Crystal & Case & Functional & Remark & Result \\
\hline
chlorine-modified germanium (100) (starting surface: clean, p(2×2) asymmetric dimers, amount added: 12.5 atoms/nm²) & recoil ejection of GeCl2 from the surface, kick along the outward normal to the group GeCl2 as a whole, which has 2 Ge-Ge bonds to the surface and whose Ge lies 1.46 Å below the highest atom, 1.28 nm² cell at 0 K & r²SCAN molecular dynamics & this method missed its lab check on differences between elements' cohesive energies; may be off, as the trajectory didn't conserve energy well; the threshold for a recoil of one of its atoms alone could be quite different & E$_{th}$ for recoil ejection 3.22 eV; ratio of threshold recoil energy to frozen-atom removal energy 1.41 \\
rearranged form of amorphous InGaZnO4 with OH, then modified (added HCl: 5.2 per nm²) & recoil ejection of H2O from the surface, kick along the outward normal to the group H2O as a whole, which has no covalent bonds to the surface and whose O lies 1.08 Å below the highest atom, 1.16 nm² cell at 0 K & r²SCAN molecular dynamics & not checked against measurements; may be off, as the trajectory didn't conserve energy well; a learned potential made the glass; the threshold for a recoil of one of its atoms alone could be quite different & E$_{th}$ for recoil ejection 1.12 eV; ratio of threshold recoil energy to frozen-atom removal energy 0.94 \\
rearranged amorphous Al$_2$O$_3$ with OH, then modified by replacing OH with F (5.4 per nm²) & recoil ejection of AlF from the surface, kick along the outward normal to the group AlF as a whole, which has 2 Al-O and 2 Al-F bonds to the surface and whose Al lies 1.39 Å below the highest atom, 1.11 nm² cell at 0 K & r²SCAN molecular dynamics & not checked against measurements; a weaker kick sends it skimming sideways, and might free it in the end; a learned potential made the glass; the threshold for a recoil of one of its atoms alone could be quite different & threshold recoil energy for ejection of Al as AlF$_3$ 11.8 eV \\
clean (10-10)-oriented ruthenium surface & recoil ejection of Ru from the surface, kick 50° from the outward normal at a random open azimuth to the Ru atom, which has 8 Ru-Ru bonds to the surface and is outermost, 0.92 nm² cell at 0 K & r²SCAN molecular dynamics & this method missed its lab check on differences between elements' cohesive energies; r2SCAN probably overstates the slab's magnetism; it probably has to squeeze past another atom; a weaker kick sends it skimming sideways, and might free it in the end & E$_{th}$ for recoil ejection 16.8 eV; ratio of threshold recoil energy to frozen-atom removal energy 2.18 \\
initially bare Cu(100), then modified (added Cl: 1.0 per nm²) & recoil ejection of Cu from the surface, kick along the outward normal to the Cu atom, which has 8 Cu-Cu and 1 Cu-Cl bonds to the surface and lies 1.67 Å below the highest atom, 1.01 nm² cell at 0 K & r²SCAN molecular dynamics & this method missed its lab check on differences between elements' cohesive energies; it probably has to squeeze past another atom & E$_{th}$ for recoil ejection 5.20 eV; ratio of threshold recoil energy to frozen-atom removal energy 1.19 \\